First-principles data

ωB97M-V//PBE0-D3(BJ) gives gaseous NiI (remark: spin-orbit coupling is treated only roughly) an electronic ground-state spin multiplicity of 2.

ωB97M-V//ωB97X-D3(BJ) gives gaseous BMe(NMe2)⁻ (anion of: (dimethylamido)(methyl)boron) (remark: more diffuse functions might bind the anion more; the ion is at best metastable) a ground state multiplicity M of 1.

ωB97M-V//ωB97X-D3(BJ) predicts that gaseous NbO2⁻ (anion of: niobium dioxide) (remark: spin-contaminated) has a ground state multiplicity M of 1.

ωB97M-V//ωB97X-D3(BJ) predicts that gaseous RhOF⁺ (cation of: fluorooxorhodium) has a ground state multiplicity M of 2.